Calculated properties

formula; case; theory; remark; result
α-cristobalite SiO2 cut along the (101) plane and hydroxylated to 4.9 Q³ Si–OH groups per nm²; etch step (*O)SiF3 + HCl(g) → *OH + SiClF3(g) (HCl breaking the last Si-O back bond), 1.63 nm² cell; RPBE//r2SCAN+rVV10; not checked against measurements; "adsorption energy E_ads before reaction (negative = exothermic) -0.05 eV; E_rxn (non-interacting products minus non-interacting reactants) 0.22 eV; reaction energy from separated reactants to adsorbed products 0.35 eV; E_des of the gaseous product -0.13 eV"
Si(110), with one H on each top Si atom; etch step (*Si)(*SiH)2SiF + HCl(g) → (*SiH)2SiClF + *SiH (HCl breaking the Si-Si back bond), 1.25 nm² cell; RPBE//r2SCAN+rVV10; not checked against measurements; "adsorption energy E_ads before reaction (negative = exothermic) -0.01 eV; energy change on forming the product from the separated reactants -0.18 eV"